First-principles data

[ωB97M-V/SMD//B3LYP-D4 with no outer waters] [Hf(NH2O)(OH)3(H2O)2] (solvent: water), distorted pentagonal bipyramidal, singlet, ligand bound by 1 O on N and 1 amine N; ligand, in any protonation state: hydroxylamine: Hf charge in Knizia's intrinsic atomic orbital scheme = 1.65 e, NH2O ligand group charge from intrinsic atomic orbital analysis = -0.38 e, average intrinsic atomic orbital (IAO) charge per coordinated water molecule = 0.17 e, IAO group charge averaged over the hydroxide ligands = -0.54 e, net atomic charge of the most positive H from IAO population analysis = 0.435 e